First-principles data

| formula | symmetry | method | result |
|---|---|---|---|
| monoclinic Li2SnGeSe4 | Cm | HSE | theoretical direct gap E_g^dir 2.27 eV; theoretical E_gap with SO coupling 2.02 eV; theoretical lowest direct energy gap with spin–orbit effects 2.11 eV |
| hexagonal NH4In(C2O4)2·2H2O | P6222 | HSE | theoretical direct gap E_g^dir 5.37 eV; theoretical E_gap with SO coupling 5.34 eV |
| triclinic K2HgMnCl6 | P-1 | HSE | theoretical direct gap E_g^dir 2.37 eV; theoretical E_gap with SO coupling 2.36 eV |
| monoclinic Cs2KInI4 | P2/m | HSE | theoretical direct gap E_g^dir 3.66 eV; theoretical E_gap with SO coupling 3.44 eV; theoretical lowest direct energy gap with spin–orbit effects 3.56 eV |